1. Sn₆As₂P₃S in Cmmm, (010) slab: r²SCAN surface energy σ 0.37 J m⁻²